First-principles data

According to r²SCAN on r²SCAN+rVV10 geometries, one triplet O2 molecule in amorphous-phase Hf₂Si₂O₅N₂ (at one cell's bottleneck, in a ring of 2 Hf, 4 Si, 2 N and 4 O atoms, centred 1.84 Å from the nearest atom of the undisturbed glass, closest contact O to O 2.32 Å) (remark: not checked against measurements; a learned potential made the glass; the search can miss sites where the gas takes an electron or reacts; for the intact gas, which may also react with the glass) has an overall permeation barrier along the optimal minimum-energy path (MEP) through the glass, referenced to the isolated gas species of 2.72 eV.